Computed values

Task: estimate the PBEsol on HSE06 geometries result for the magnesium–yttrium complex (MgHf–YHf) in baddeleyite-type hafnium(IV) oxide (charge 0, spin 1/2, about C1 symmetry, nucleus: Hf with 7 O at 2.09 to 2.26 Å, 3.1 Å from the atom with the most spin).
Answer: spin density integrated over the atom's Voronoi cell -0.004 electrons

Q: What does r2SCAN+rVV10 give for a regular Al-O bond near the interface of Al2O3 on As-terminated GaAs(001) (2.7 Å into the amorphous Al2O3 from interface 1, the upper As-terminated (001) face of GaAs against Al2O3, total charge 0, reaction: Al-O + H2 → Al-H + H-O) (remark: one path at one site in one model; the bonds that change differ from those named; not checked against measurements)?
A: The activation energy of the forward reaction is 1.07 eV, the reverse activation energy is 0.77 eV and the total-energy change from initial to final state is 0.30 eV.

Q: What does HSE06 on r2SCAN geometries give for Ce-doped InGaZnO<sub>4</sub> (R3m, 11.1% of Zn sites substituted, 1.4×10²¹ cm⁻³) (crystal with Ga and Zn in separate layers, periodic array of neutral dopants, at the undoped r2SCAN lattice, no spin-orbit coupling) (remark: not checked against measurements)?
A: The valence-band shift ΔE<sub>v</sub> relative to the undoped crystal, aligned at the host cores is -0.173 eV, the spectral weight P<sub>Km</sub>(k) of the valence band edge state is 73 %, the cerium character of the valence band edge is 0.4 %, the E<sub>C</sub>(doped) − E<sub>C</sub>(undoped) with the host cores aligned is -0.107 eV, the conduction-band-edge spectral weight after doping is 91 % and the Ce-projected weight of the conduction-band edge is 2.7 %.

Q: What does HSE06 on r2SCAN geometries give for an O atom (bonded to 3 In and 1 Ga at 1.88 to 2.23 Å) in amorphous In-Ga-Zn-O (In:Ga:Zn = 2:1:1) (defect-free, quenched sample 8) (remark: such values missed their lab check; a learned potential made the glass)?
A: The ¹⁷O C_Q is 1.55 MHz.

Task: estimate the ωB97X-D3(BJ) result for the metathesis reaction TiI4 + GeH4 → TiHI3 + GeH3I in the gas phase.
Answer: entropy change of the reaction at 298 K and 1 bar 41.1 J/(mol K) and zero-point vibrational energy contribution to the heat of reaction -1.1 kJ/mol

Task: estimate the r2SCAN+rVV10//rev-vdW-DF2 result for MoO<sub>2</sub>Br<sub>2</sub> on the (110) surface of molybdenum precovered with 10.7 CO species per nm² (1.12 nm² cell) (remark: the same calculation in rev-vdW-DF2 missed its lab check on clean surfaces; it may split as it lands).
Answer: adsorption energy ΔE<sub>ads</sub> (exothermic negative) -2.26 eV and adsorption energy penalty vs. the clean surface (positive = weaker binding) 3.78 eV

Task: estimate the r2SCAN on HSE06 geometries result for selenium substituting for oxygen (SeO) in β-gallium sesquioxide [C2/m, No. 12] (charge +3, spin 1/2, on the O site with 3 Ga at a mean 1.91 Å, about C1 symmetry, nucleus: Ga with 5 O at 1.88 to 2.02 Å and 1 Se at 2.89 Å, 2.89 Å from the atom with the most spin) (remark: this charge is never the stable one).
Answer: C<sub>Q</sub>(⁶⁹Ga) 18.7 MHz and spin density integrated over the atom's Voronoi cell 0.004 electrons

Task: estimate the LAK on r2SCAN geometries result for an H atom (neighbours Zn at 1.58 Å (which has 3 O), Zn at 1.80 Å (5 O); nearest O at 2.59 and 2.81 Å) at interstitial H (charge -1; as H on metal; nearest metals Zn at 1.6 Å, Zn at 1.8 Å, Ga at 3.1 Å, Ga at 3.2 Å and Zn at 3.3 Å) in a-GaZnO (Ga:Zn = 1:1) (remark: such values missed their lab check, which had only other elements; a learned potential made the glass; usually not the lowest form at this charge).
Answer: ²H C_Q 0.075 MHz and quadrupolar asymmetry parameter η<sub>Q</sub> 0.25

Task: estimate the r2SCAN+rVV10 result for Ni on Al's site in Al2SbAs [P-4m2] (an ordered alloy).
Answer: nearest-neighbour Ni–As distance, charge state 0 2.36 Å, Ni dopant offset from the lattice site at q = 0 0.21 Å, nearest-neighbour Ni–As distance, charge state -1 2.37 Å and Ni dopant offset from the lattice site at q = -1 0.19 Å

Task: estimate the PBEsol result for the band of the rock of CH3 bonded to Si (the highest in wavenumber of 3 such; 3 modes per cell) at the reacting site after the step O-H* + SiMe3(NMe2) → O-SiMe3* + HNMe2 on α-quartz SiO<sub>2</sub>(10-10) with 7.6 vicinal SiOH/nm² (1.3 nm² cell) (remark: not checked against measurements; the product may have lower forms).
Answer: integrated IR absorption intensity per cell, polarised along the surface normal 81 km/mol

Q: What does PBEsol give for diffusion of F on interstitial sites along the (101) twin boundary in TiSi<sub>2</sub> of C54 type (with a the shortest axis and c the longest) (remark: not checked against measurements; some host atoms leave their sites in the lowest form)?
A: The minimum migration barrier over directions, relative to the bulk value is 0.47 eV and the migration barrier in the easiest direction minus the bulk's, plus the segregation energy is 0.22 eV.

Task: estimate the DD-PBE0 result for a single H<sub>2</sub> molecule in an interstitial position in amorphous 2:1 Ga-Zn oxide (remark: a learned potential made the glass; not checked against measurements).
Answer: standard deviation across sites next to voids of the minimum single-jump diffusion barrier of H<sub>2</sub> (q = 0) 0.38 eV

Task: estimate the r2SCAN on HSE06 geometries result for the yttrium–hydrogen complex (Y<sub>Ge</sub>–H<sub>i</sub>) in alpha-quartz germanium(IV) oxide (charge +1, spin 1/2, about C1 symmetry, nucleus: O with 1 Ge at 1.70 Å and 1 Y at 2.06 Å, 3.0 Å from the atom with the most spin) (remark: a lower, rearranged state exists; in a test radical the isotropic part was over 25% off the all-electron value).
Answer: ¹⁷O isotropic hyperfine coupling constant -8.10 MHz and ¹⁷O anisotropic HFCC A<sub>aniso</sub> (A∥ = A<sub>iso</sub> + 2A_aniso) -6.25 MHz

Q: What does r2SCAN+rVV10 give for a free-standing (011) film of 8 cation layers cut from polar orthorhombic (Pca21) Hf0.5Zr0.5O2 (polar axis c, Hf and Zr in alternate planes, with 3 × (O replaced by 2 F) on each face per 37 Å² cell) (remark: not checked against measurements; the k-mesh can miss a band edge)?
A: The EA (bulk band edge, negative polar face) is 4.86 eV.

Task: estimate the r2SCAN result for an In atom (bonded to 6 O; to 5 O without the defect; 2.77 Å from the defect) at interstitial H (charge -1; as a hydroxyl; nearest metals Zn at 2.5 Å, Zn at 2.6 Å, In at 2.7 Å, In at 2.8 Å and In at 2.9 Å) in amorphous In-Zn oxide (In:Zn = 2:1) (remark: such values missed their lab check, which had only other elements; a learned potential made the glass; metals trap two of the electrons, and in HSE06 such forms are almost never as stable as charge +1; includes a lasting rearrangement of the glass; the sign means little, as η is near 1).
Answer: ¹¹⁵In NQCC (C_Q) -189 MHz and quadrupolar asymmetry parameter η<sub>Q</sub> 0.98

Task: estimate the RPBE result for B transport along the coincidence interface of Cu(111) with β-Si<sub>3</sub>N<sub>4</sub>(0001) (matched at 9:1 surface cells, rotated by 0°, Si3N4 strained by -0.3% and -0.3%) (remark: the same calculation in r2SCAN missed its lab check; an idealized interface).
Answer: relative stability of substitutional B (energy above the lowest-energy B state there) 0.26 eV and relative energy of interstitial B, referenced to the most stable B state there 0.00 eV